Calculations on a single vacancy complexed with substitutional Te in diamond cubic Si [Fd-3m] (charge -1, spin 1/2, about Cs symmetry, nucleus: Si with 3 Si at 2.35 to 2.36 Å and 1 Te at 2.62 Å, 4.52 Å from the atom with the most spin, mean of 2 alike) with HSE (remark: the isotropic part lacks core polarization) yield an isotropic hyperfine constant a(²⁹Si) of -9.01 MHz and an axial spin-dipolar term b of the ²⁹Si A-tensor (A∥ = a_iso + 2b) of -3.18 MHz.
With HSE, we obtain for Pb on the Si site in α-quartz SiO2 [P3221] (charge +1, spin 1/2, about C1 symmetry, nucleus: Si with 4 O at 1.58 to 1.70 Å, 1.7 Å from the atom with the most spin) (remark: HSE06, which gave the structure, may spread the hole too far; the isotropic part lacks core polarization) an isotropic hyperfine constant a(²⁹Si) of 31.4 MHz and an axial spin-dipolar term b of the ²⁹Si A-tensor (A∥ = a_iso + 2b) of 0.71 MHz.